DFT results

tetragonal thallium indium telluride, neutral In vacancy; r2SCAN+rVV10 with the RPA's correction; energy of a vacancy of In with the RPA's correction: 2.76 eV